First-principles data

| Formula | Space group | Theory | Isotropic aggregate VS [km/s] | θD^el [K] |
|---|---|---|---|---|
| Sr2Ag4AlPbGe2 | C2, monoclinic | PET-MAD-S 1.6 (machine-learned potential) | 2.009 | 234.3 |